A Se interstitial in 2H-molybdenum diselenide was studied in r2SCAN+rVV10 with HSE06 band edges (remark: further charges may be stable), where its emission linewidth at 300 K for hole capture by the -2 charge state equals 0.18 eV.